First-principles data

PBEsol run on GePtF6 (space group R-3m) finished: ρ = 4.789 g/cc, mean distance to the closest neighbouring atom = 1.995 Å, c lattice constant = 6.079 Å